| Formula | Symmetry | Functional | Permittivity at 633 nm (ε1) | Permittivity at 633 nm (ε2) |
|---|---|---|---|---|
| Sn7Te10 | No. 166 | r2SCAN+rVV10 | 6.4 | 15 |
| Ag2In3Sn4 | No. 12 | r²SCAN | -27 | 22 |
| La3Ir2Zn9 | No. 71 | r²SCAN | -4.3 | 16 |
| SnTaTe2 | No. 194 | r2SCAN+rVV10 | 5.9 | 15 |